Calculations on an O atom (bonded to 3 In and 1 Zn; 3.13 Å from the defect) at an O vacancy holding one H (charge -1; as H on metal; the missing O was bonded to 1 Ga and 2 Zn; nearest metals Zn at 2.0 Å, Zn at 2.0 Å, Ga at 2.1 Å, In at 2.6 Å and Ga at 3.3 Å) in amorphous InGaZnO_x (In/Ga/Zn molar ratio 5/1/3) with HSE06 on r2SCAN geometries (remark: such values missed their lab check; a learned potential made the glass; metals trap two of the electrons, and in HSE06 such forms are almost never as stable as charge +1) yield a ¹⁷O quadrupolar coupling constant C_Q of 2.57 MHz.
With LAK on r2SCAN geometries, we obtain for an O atom (bonded to 3 In and 1 Ga; 3.87 Å from the defect) at an O vacancy holding one H (charge -1; as H on metal; the missing O was bonded to 2 In and 2 Zn; nearest metals Zn at 1.8 Å, In at 2.0 Å, Zn at 2.3 Å, In at 2.7 Å and In at 3.7 Å) in amorphous InGaZnO_x (In/Ga/Zn molar ratio 5/1/6) (remark: such values missed their lab check; a learned potential made the glass; it may ionize in a larger cell; metals trap two of the electrons, and in HSE06 such forms are almost never as stable as charge +1) a ¹⁷O quadrupolar coupling constant C_Q of -1.73 MHz.
Calculations on an O atom (bonded to 2 In and 1 Ga; to 2 In, 1 Ga and 1 Zn without the defect; 2.71 Å from the defect) at an O vacancy holding one H (charge -1; as H on metal; the missing O was bonded to 3 In and 1 Ga; nearest metals Ga at 1.6 Å, In at 2.2 Å, In at 2.4 Å, In at 2.5 Å and Ga at 3.4 Å) in amorphous InGaZnO_x (In/Ga/Zn molar ratio 2/1/2) with DFT-r2SCAN (remark: such values missed their lab check; a learned potential made the glass; it may ionize in a larger cell; metals trap two of the electrons, and in HSE06 such forms are almost never as stable as charge +1; includes a lasting rearrangement of the glass) yield a ¹⁷O quadrupolar coupling constant C_Q of 3.77 MHz and an asymmetry ηQ of the quadrupole coupling tensor of 0.44.
Calculations on an O atom (bonded to 1 In, 2 Ga and 1 Zn; 3.50 Å from the defect) at interstitial H (charge +1; as a hydroxyl; nearest metals In at 2.5 Å, In at 2.7 Å, Ga at 2.7 Å, Ga at 2.9 Å and In at 3.1 Å) in amorphous InGaZnO4 with HSE06 on r2SCAN geometries (remark: such values missed their lab check; a learned potential made the glass) yield a ¹⁷O quadrupolar coupling constant C_Q of 2.50 MHz.
With LAK on r2SCAN geometries, we obtain for an O atom (bonded to 1 In, 1 Ga and 2 Zn at 1.88 to 2.20 Å) in amorphous InGaZnO_x (In/Ga/Zn molar ratio 2/3/1) (pristine structure from quench run 2) (remark: such values missed their lab check; a learned potential made the glass) a ¹⁷O quadrupolar coupling constant C_Q of -3.42 MHz.
With DFT-r2SCAN, we obtain for an O atom (bonded to 3 In at 2.12 to 2.14 Å) in amorphous InGaZnO_x (In/Ga/Zn molar ratio 3/1/1) (pristine structure from quench run 4) (remark: such values missed their lab check; a learned potential made the glass) a ¹⁷O quadrupolar coupling constant C_Q of 4.63 MHz and an asymmetry ηQ of the quadrupole coupling tensor of 0.72.
With HSE06 on r2SCAN geometries, we obtain for an O atom (bonded to 4 Zn; to 3 Zn without the defect; 2.32 Å from the defect) at an O vacancy holding two H (charge 0; as two H on metals; the missing O was bonded to 1 In, 2 Ga and 1 Zn; nearest metals Zn at 1.9 Å, Ga at 2.0 Å, In at 2.2 Å, Ga at 3.0 Å and Ga at 3.2 Å) in amorphous InGaZnO_x (In/Ga/Zn molar ratio 1/2/1) (remark: such values missed their lab check; a learned potential made the glass; includes a lasting rearrangement of the glass) a ¹⁷O quadrupolar coupling constant C_Q of 2.13 MHz.
With HSE06 on r2SCAN geometries, we obtain for an O atom (bonded to 3 In; 2.87 Å from the defect) at interstitial H (charge -1; as H on metal; nearest metals In at 1.8 Å, In at 2.0 Å, Ga at 3.3 Å, Ga at 3.4 Å and Ga at 3.5 Å) in amorphous In-Ga-O with In:Ga = 3:1 (remark: such values missed their lab check; a learned potential made the glass; usually not the lowest form at this charge; includes a lasting rearrangement of the glass) a ¹⁷O quadrupolar coupling constant C_Q of 4.70 MHz.
Calculations on an O atom (bonded to 1 In, 1 Ga and 1 Zn; 3.83 Å from the defect) at interstitial H (charge -1; as H on metal; nearest metals In at 1.8 Å, In at 2.0 Å, In at 2.9 Å, Zn at 3.0 Å and Zn at 3.0 Å) in amorphous InGaZnO_x (In/Ga/Zn molar ratio 1/1/2) with HSE06 on r2SCAN geometries (remark: such values missed their lab check; a learned potential made the glass; usually not the lowest form at this charge; includes a lasting rearrangement of the glass) yield a ¹⁷O quadrupolar coupling constant C_Q of 5.72 MHz.
Calculations on an O atom (neighbours Ga at 1.87 Å (which has 4 O), Zn at 1.98 Å (4 O), Zn at 1.99 Å (4 O), In at 2.54 Å (4 O); 3.35 Å from the defect) at an O vacancy (charge 0; the missing O was bonded to 2 In and 1 Ga; nearest metals Ga at 1.5 Å, In at 1.8 Å, In at 2.5 Å, Ga at 3.4 Å and Zn at 3.5 Å) in amorphous In-Ga-Zn oxide (In:Ga:Zn = 3:1:2) with DFT-r2SCAN (remark: such values missed their lab check; a learned potential made the glass; the sign means little, as η is near 1) yield a ¹⁷O quadrupolar coupling constant C_Q of -2.55 MHz and an asymmetry ηQ of the quadrupole coupling tensor of 0.98.
With LAK on r2SCAN geometries, we obtain for an O atom (bonded to 1 Ga and 3 Zn; to 1 Ga and 2 Zn without the defect; 3.53 Å from the defect) at interstitial H (charge +1; as a hydroxyl; nearest metals Zn at 2.2 Å, Zn at 2.4 Å, Ga at 2.4 Å, Zn at 2.5 Å and Zn at 2.5 Å) in amorphous In-Ga-Zn oxide (In:Ga:Zn = 1:3:2) (remark: such values missed their lab check; a learned potential made the glass) a ¹⁷O quadrupolar coupling constant C_Q of 2.81 MHz.
Calculations on an O atom (bonded to 2 In, 1 Ga and 1 Zn; 2.89 Å from the defect) at interstitial H (charge -1; as H on metal; nearest metals Zn at 1.6 Å, In at 2.3 Å, In at 2.6 Å, Ga at 3.4 Å and In at 3.6 Å) in amorphous InGaZnO_x (In/Ga/Zn molar ratio 2/2/1) with DFT-r2SCAN (remark: such values missed their lab check; a learned potential made the glass; usually not the lowest form at this charge; the sign means little, as η is near 1) yield a ¹⁷O quadrupolar coupling constant C_Q of 1.85 MHz and an asymmetry ηQ of the quadrupole coupling tensor of 0.90.